Sr2Si2O5(OH)2·H2O (Fdd2, orthorhombic) by r2SCAN -> splitting of the top two valence bands 0.00 eV
C20H20Br4O8 (P-1, triclinic) by r2SCAN+rVV10 -> splitting of the top two valence bands 0.74 eV
In2H2Te2SO11 (C2/c, monoclinic) by r2SCAN+rVV10 -> splitting of the top two valence bands 0.00 eV
Na2Hg(CO3)2 (R-3, rhombohedral) by r2SCAN -> splitting of the top two valence bands 0.08 eV
Rb2GeF6 (P63mc) by r2SCAN -> splitting of the top two valence bands 0.00 eV
cubic KY3F10 by r2SCAN -> splitting of the top two valence bands 0.00 eV
CsTlSnSe3 (C2/m) by r2SCAN+rVV10 -> splitting of the top two valence bands 0.10 eV
Tl4Nd3DyS8 (R-3m, rhombohedral) by r2SCAN+rVV10 -> splitting of the top two valence bands 0.61 eV
RaSrCaMoO6 (F-43m, cubic) by r2SCAN -> splitting of the top two valence bands 0.00 eV
Rb2Ho2HfS6 (C2/m, monoclinic) by r2SCAN+rVV10 -> splitting of the top two valence bands 0.00 eV
C11H11N3O3 (P21) by r2SCAN+rVV10 -> splitting of the top two valence bands 0.01 eV
Li2CuBr2Cl (Cmc21) by r2SCAN -> splitting of the top two valence bands 0.00 eV
TlSiF5 (Imm2, orthorhombic) by r2SCAN -> splitting of the top two valence bands 1.12 eV
RbAg2BiBr6 (R3) by r2SCAN+rVV10 -> splitting of the top two valence bands 0.00 eV
Cs3Nd2ScTe6 (C2/m, monoclinic) by r2SCAN+rVV10 -> splitting of the top two valence bands 0.00 eV
Rb2CdZn2O4 (C2/m, monoclinic) by r2SCAN -> splitting of the top two valence bands 0.47 eV
GaPaS4 (I41/amd, tetragonal) by r2SCAN -> splitting of the top two valence bands 0.10 eV
HgSn2I4 (R-3m, rhombohedral) by r2SCAN+rVV10 -> splitting of the top two valence bands 0.62 eV
C12H7F4I2NO (P-1, triclinic) by r2SCAN+rVV10 -> splitting of the top two valence bands 0.00 eV
gurimite (Ba3V2O8) by r2SCAN -> splitting of the top two valence bands 0.00 eV
KNa2Sn2Br7 (Imm2, orthorhombic) by r2SCAN+rVV10 -> splitting of the top two valence bands 0.41 eV
C15H13FO3S (P-1, triclinic) by r2SCAN+rVV10 -> splitting of the top two valence bands 0.01 eV
C15H8BrCl2FO (Pc, monoclinic) by r2SCAN+rVV10 -> splitting of the top two valence bands 0.00 eV
AsPO5 (P212121) by r2SCAN -> splitting of the top two valence bands 0.00 eV
TaSbO5 (C2/c, monoclinic) by r2SCAN -> splitting of the top two valence bands 0.30 eV
Ba3MgH8 (P63mc, hexagonal) by r2SCAN -> splitting of the top two valence bands 0.54 eV
Fr3BeH5 (I4/mcm, tetragonal) by r2SCAN -> splitting of the top two valence bands 1.34 eV
Cs2GaSb2 (Pnma) by r2SCAN+rVV10 -> splitting of the top two valence bands 0.00 eV
CaPdF6 (P-31c) by r2SCAN -> splitting of the top two valence bands 0.04 eV
TlPF6 (R-3, rhombohedral) by r2SCAN -> splitting of the top two valence bands 0.88 eV
La4Te3S4 (C2/m, monoclinic) by r2SCAN+rVV10 -> splitting of the top two valence bands 0.14 eV
CsCuH2 (R-3m, rhombohedral) by r2SCAN -> splitting of the top two valence bands 0.12 eV